Computed values

At the r²SCAN-D4//ωB97X-D3(BJ) level, an intermediate of the gas-phase reaction Ru(C2H5)Cp(CO)2 + Si(NH2)(OSiH3)3 → Ru(NHSi(OSiH3)3)Cp(CO)2 + C2H6 (singlet, in which the incoming O or N is bound to a CO's carbon; second reactant: a molecular model of an amino group on oxide; surface modeled: silicon oxynitride) (remark: not checked against measurements) shows a relative enthalpy ΔH at 298 K (isolated reactants taken as zero) of 41.2 kJ mol⁻¹.